First-principles data

Formula & System & Method & Remark & Adsorption-induced change in vacuum level, ΔE_vac [eV] & Absolute net spin population of the adsorbate from Hirshfeld analysis [μB] \\
\hline
CH3 adsorbed on Si(111)-(1×1)-H with monolayer H termination of the top Si atoms & coverage 0.87 per nm², intact & r2SCAN+rVV10 & at best metastable, as a reacted form is lower in r2SCAN+rVV10; a bond of the surface opens & -0.16 & 0.04 \\